Calculated properties

| Crystal | Symmetry | experiment | Functional | Result |
|---|---|---|---|---|
| manganese osmium oxide Mn2OsO6 | C2, No. 5 | - | r²SCAN | ρ 7.25 g/cm³; cohesive energy E_c 5.15 eV atom⁻¹ |
| As1 Co1 Fe1 O5 | C2/c, No. 15 | - | r²SCAN+U | ρ 4.72 g/cm³; energy above the convex hull of competing phases 16 meV atom⁻¹ |
| paradamite (Zn2(AsO4)(OH)) | - | density = 4.67 g/cm³ (paradamite, X-ray density from cell) | PBE | ρ 4.34 g/cm³; energy above the convex hull of competing phases -4 meV atom⁻¹; cohesive energy E_c 3.88 eV atom⁻¹ |
| Fe2Hf3Ta2O13 | P1 | - | PBE | ρ 7.44 g/cm³; energy above the convex hull of competing phases 77 meV atom⁻¹; cohesive energy E_c 6.99 eV atom⁻¹ |
| Ag2PdBr6 | Fddd | - | r²SCAN | ρ 5.44 g/cm³; cohesive energy E_c 2.36 eV atom⁻¹ |
| Rb-Co-In compound RbCo2In9 | P6/mmm, No. 191 | - | r²SCAN | ρ 7.23 g/cm³; cohesive energy E_c 2.76 eV atom⁻¹; total density of states (TDOS) at E_F 0.23 per eV per atom |
| Mg-Ga compound MgGa | I41/a, No. 88 | - | PBE | ρ 3.96 g/cm³; energy above the convex hull of competing phases -22 meV atom⁻¹; cohesive energy E_c 2.21 eV atom⁻¹; total density of states (TDOS) at E_F 0.36 per eV per atom |
| cerium ruthenium silicide CeRu2Si2 | I4/mmm, No. 139 | - | r²SCAN | ρ 7.72 g/cm³; energy above the convex hull of competing phases -171 meV atom⁻¹; cohesive energy E_c 6.12 eV atom⁻¹; total density of states (TDOS) at E_F 0.64 per eV per atom |
| Na-Ca-Y-Pb compound NaCa2YPb2 | P-4m2, No. 115 | - | r²SCAN | ρ 4.87 g/cm³; energy above the convex hull of competing phases 92 meV atom⁻¹; cohesive energy E_c 3.03 eV atom⁻¹ |
| EuBO3 | R3m | - | r²SCAN+rVV10 | ρ 6.25 g/cm³; energy above the convex hull of competing phases 148 meV atom⁻¹; cohesive energy E_c 6.39 eV atom⁻¹ |
| Cr-Ni-Rh compound CrNiRh | Ama2, No. 40 | - | r²SCAN | ρ 9.55 g/cm³; cohesive energy E_c 4.55 eV atom⁻¹; total density of states (TDOS) at E_F 1.135 per eV per atom |
| sodium cadmium selenide Na2CdSe2 | Ibam, No. 72 | - | r²SCAN | ρ 3.99 g/cm³; energy above the convex hull of competing phases 35 meV atom⁻¹; cohesive energy E_c 2.71 eV atom⁻¹ |
| C2 O6 Rb2 Zn1 | R-3m, No. 166 | - | r²SCAN | ρ 4.10 g/cm³; energy above the convex hull of competing phases 35 meV atom⁻¹; cohesive energy E_c 4.91 eV atom⁻¹ |
| Mn2Ir | Pnma | - | r²SCAN | ρ 11.85 g/cm³; energy above the convex hull of competing phases 45 meV atom⁻¹; cohesive energy E_c 4.89 eV atom⁻¹; total density of states (TDOS) at E_F 0.65 per eV per atom |
| Li3CaVN3 | R-3 | - | r²SCAN+rVV10 | ρ 2.86 g/cm³; energy above the convex hull of competing phases 18 meV atom⁻¹; cohesive energy E_c 4.37 eV atom⁻¹ |
| Al2 B2 Na2 O7 | P312, No. 149 | Al2 B2 Na2 O7 (trigonal, P-31c): density = 2.532 g/cm³ (powder, calculated from X-ray cell, X-ray Rietveld refinement) | r²SCAN | ρ 2.52 g/cm³; energy above the convex hull of competing phases 6 meV atom⁻¹; cohesive energy E_c 5.97 eV atom⁻¹ |